DFT results

Task: estimate the r2SCAN+rVV10 result for AlN(0001) with NH2 on three of every four top Al atoms and NH3 on the fourth, with adsorbed MoO2Cl2 (intact molecule, surface coverage 1.00 nm^-2) (remark: the slab has an unscreened polarization field).
Answer: shortest bond from adsorbate Mo to surface N 2.39 angstrom, shortest H-bond distance r(H···O), surface N-H donor 1.94 angstrom, largest adsorption-induced change in Mo-Cl bond length 0.100 angstrom and largest adsorption-induced change in Mo-O bond length 0.017 angstrom